Simulation summary

DFT (PBEsol) gives a (10-10)-oriented ZrTi₂N₃ surface (P-3m1) (5.3 Å film) a work function of 4.10 eV.
DFT (PBEsol) predicts that a (110)-oriented Ti₂AgCu surface (P4mm) (4.5 Å film) has a work function of 4.27 eV.